First-principles data

Crystal & Space group & Method & Result \\
\hline
orthorhombic MgRh₂Y₃ & Ibam, No. 72 & r²SCAN & reflectance (450 nm) 45 %; reflectance (550 nm) 51 %; reflectance (633 nm) 57 %; reflectance (650 nm) 57 % \\
triclinic C₁₆H₁₈Cu₄I₄N₆ & P1̄, No. 2 & r2SCAN+rVV10 shifted to the HSE06 gap & refractive index at long wavelengths 2.04; electronic permittivity 4.16; refractive index at 589 nm 2.14; birefringence at long wavelengths 0.297; birefringence at 589 nm 0.652; onset of direct absorption at 1 per μm 1.88 eV \\